DFT results

Ni2HfSi2 in I4/mmm, No. 139 / HISS / DOS within ~0.4 eV of E_F: 0.300 states/eV per atom
Ti3TaC4 in Cmmm, No. 65, Mn-on-Ti substitution (site 1 of 2), 1 in 12 / r2SCAN / DOS within ~0.4 eV of E_F: 0.237 states/eV per atom / DOS spin polarization near E_F: -2.33 % / cell spin magnetic moment: 2.441 μB / highest spin magnetic moment among all atomic sites: 2.603 μB
IrAg2CaF8 in P2/m, No. 10, neutral Ag monovacancy, 36-atom cell / PBEsol / DOS within ~0.4 eV of E_F: 0.489 states/eV per atom / DOS spin polarization near E_F: -37.48 % / cell spin magnetic moment: 3.91 μB / highest spin magnetic moment among all atomic sites: 0.544 μB
IrFeO4 in I41md, No. 109, Mn-on-Fe substitution, 1 in 4 / vdW-DF-cx / DOS within ~0.4 eV of E_F: 0.552 states/eV per atom / DOS spin polarization near E_F: 8.12 % / cell spin magnetic moment: 1.192 μB / highest spin magnetic moment among all atomic sites: 2.429 μB
Al2Ru3B2 in Cmmm, No. 65 / r2SCAN / DOS within ~0.4 eV of E_F: 0.387 states/eV per atom
VIr7 in Fm-3m / PBEsol / DOS within ~0.4 eV of E_F: 0.787 states/eV per atom
Ni2MoSi2 in P4/mbm, No. 127, Sb-on-Si substitution, 1 in 12 / r2SCAN / DOS within ~0.4 eV of E_F: 0.274 states/eV per atom
Al5Co2 in P63/mmc, No. 194, Hg-on-Al substitution (next to 6 Al and 6 Co), 1 in 20 / r2SCAN+rVV10 / DOS within ~0.4 eV of E_F: 0.330 states/eV per atom
Ta4Cu3 in P6/mmm, neutral Cu-on-Ta antisite (14-fold site), 28-atom cell / optB88-vdW / DOS within ~0.4 eV of E_F: 0.843 states/eV per atom
Sn6GeSi5 in Pm, No. 6, Sb-on-Sn substitution (site 3 of 6), 1 in 12 / HSE06 / DOS within ~0.4 eV of E_F: 0.196 states/eV per atom
InSrB2O6 in R-3, No. 148 / r2SCAN+SOC / DOS within ~0.4 eV of E_F: 0.451 states/eV per atom
GaNi4Zr2Sb in P-3m1, No. 164, neutral Sb monovacancy, 32-atom cell / LDA / DOS within ~0.4 eV of E_F: 0.618 states/eV per atom